A neutral S vacancy (site 1 of 4) in Cd4HgS4Se [Cm] (30-atom cell) was studied in M08-HX, where its calculated largest spacing between adjacent energy levels near the Fermi level equals 3.314 eV and its calculated energy gap between occupied and unoccupied states equals 3.314 eV. A neutral magnesium-on-zinc antisite (site 3 of 3) in ordered Mg0.5Zn0.5Se [Cm, monoclinic] (periodic cell with 24 atoms) was studied in PBE0, where its calculated largest spacing between adjacent energy levels near the Fermi level equals 3.666 eV and its calculated energy gap between occupied and unoccupied states equals 3.666 eV. A neutral aluminum-site vacancy (site 2 of 2) in gallium aluminum arsenide (GaAl6As7) [R3, rhombohedral] (periodic cell with 56 atoms) was studied in sX-LDA, where its calculated largest spacing between adjacent energy levels near the Fermi level equals 0.875 eV, its total spin moment m_s of the cell equals 3 Bohr magnetons and its largest local spin magnetic moment μ_spin equals 0.331 Bohr magnetons. Cu substituting for Cd in Mg2CdZnTe4 [Amm2] (1 in 4) was studied in hybrid DFT (HSE06), where its calculated largest spacing between adjacent energy levels near the Fermi level equals 1.933 eV, its calculated energy gap between occupied and unoccupied states equals 0.000 eV, its total spin moment m_s of the cell equals 1 Bohr magnetons and its largest local spin magnetic moment μ_spin equals 0.183 Bohr magnetons.